Crystal & Functional & Remark & Site-to-site standard deviation of the H incorporation energy into the vacancy from H$_{2}$ gas, per H, q = 0 (empty) and q = 0 (filled), E$_{F}$ at the CBM [eV] & Site-to-site standard deviation of the H incorporation energy into the vacancy from H$_{2}$ gas, per H, q = +2 (empty) and q = 0 (filled), E$_{F}$ at the CBM [eV] \\
\hline
O vacancy that has trapped two H in amorphous In–Zn oxide of composition In:Zn = 1:5 & DD-PBE0 & a learned potential made the glass; not checked against measurements & 0.14 & 0.20 \\